the Ru adatom on pseudomorphic 2 ML Cu/W(110) was studied in r2SCAN+rVV10 (remark: this method missed its lab check on metal adatoms; a lower site may have been missed; the adatom is metastable, as it's lower once it enters or rearranges the surface; the adatom is partly embedded, or the surface buckles under it; functionals disagree on its spin; the added element's arrangement is assumed), where its adsorption energy relative to the free atom (negative = bound) equals -4.977 eV.